DFT results

tetragonal-phase (P4mm) BaTiO3(001) with SrO-terminated SrRuO3(001) top and bottom contacts shorted together, 17 cation planes thick, ending in TiO2, at -3% biaxial strain, cubic perovskite SrRuO3 strained to fit the film, abrupt single-domain model, at the interface that the polarization points toward / r²SCAN+rVV10 (remark: not checked against measurements) / areal density of contacts from the film's Ti to the electrode's O 6.8 per nm² / shortest length of contacts from the film's Ti to the electrode's O 1.82 Å / mean length of contacts from the film's Ti to the electrode's O 1.82 Å / areal density of contacts from the film's O to the electrode's Sr 27.0 per nm² / shortest length of contacts from the film's O to the electrode's Sr 2.87 Å / mean length of contacts from the film's O to the electrode's Sr 2.87 Å